Computed values

reduced-density amorphous InGaZnO4 (ρ = 5.53 g cm⁻³), O atom (neighbours Ga at 1.91 Å (which has 5 O), Zn at 2.01 Å (4 O), Zn at 2.03 Å (4 O), Zn at 2.19 Å (5 O)), undefected host, quenched structure no. 5, broadening width 1 eV, energies corrected to reproduce the experimental peak in ZnO
functional: r2SCAN with half a core hole
remark: such values missed their lab check; a learned potential made the glass
location of the 5th of 5 maxima in the O K-edge absorption cross-section: 547.1 eV

amorphous phase of In-Ga-Zn-O with 2:3:1 cation stoichiometry, O atom (neighbours Ga at 1.87 Å (which has 4 O), In at 2.20 Å (6 O), Zn at 2.22 Å (5 O), In at 2.24 Å (6 O)), undefected host, quenched structure no. 7, broadening width 1 eV, energies corrected to reproduce the experimental peak in ZnO
functional: LAK with a full core hole on r2SCAN geometries
remark: such values missed their lab check; a learned potential made the glass
location of the 5th of 5 maxima in the O K-edge absorption cross-section: 545.2 eV

non-crystalline In-Ga oxide of metal composition In:Ga = 3:1, O atom (neighbours In at 2.06 Å (which has 5 O), In at 2.09 Å (4 O), In at 2.14 Å (6 O); 3.53 Å from the defect) at an O vacancy (charge +2; the missing O was bonded to 3 In; nearest metals In at 2.5 Å, In at 2.6 Å, In at 2.9 Å, Ga at 3.1 Å and In at 3.2 Å), smeared by 1 eV, energy axis anchored to the peak position measured for ZnO
functional: r2SCAN with a full core hole
remark: such values missed their lab check; a learned potential made the glass; includes a lasting rearrangement of the glass
location of the 5th of 5 maxima in the O K-edge absorption cross-section: 546.6 eV